Calculated properties

α-cristobalite SiO2(101) with 4.9 single silanols per nm², band of the Si-O stretch of OH bonded to Si (mixed with the bend of OH bonded to Si; motion of the slab's own bonds; 4 modes per cell) at the reacting site before the step O-H* + Hf(NEtMe)4 → O-Hf(NEtMe)3* + HNEtMe, 1.6 nm² cell by PBEsol (remark: not checked against measurements; rough, from few k-points) -> infrared intensity (per cell, summed over both in-plane directions) 610 km/mol